Simulation summary

At the r2SCAN meta-GGA level, Ba4La4SbAs3 (space group Amm2) shows a density of 5.751 g/cm³, an average nearest-neighbor distance of 3.320 angstrom, an a of 6.862 angstrom, a unit cell dimension b of 6.870 angstrom, a cell parameter along the c axis of 17.78 angstrom and an average distance between Sb and its 9 nearest neighbours of 3.488 angstrom.

At the r2SCAN meta-GGA level, monoclinic Sc₆GeTe₄S (space group C2/m) shows a density of 5.194 g/cm³, an average nearest-neighbor distance of 2.724 angstrom, an a of 6.974 angstrom, a unit cell dimension b of 12.38 angstrom, a cell parameter along the c axis of 6.975 angstrom and a ∠(a, c) of the conventional cell of 110.1 °.